formula  space group  theory  remark  alloy formation enthalpy from the R3m parent compounds YSc2AlN4 and YIn2AlN4 [meV atom⁻¹]
monoclinic ordered YSc0.5In1.5AlN4  Pm  vdW-DF  doubtful: it includes the strain energy of another functional's geometry  16.08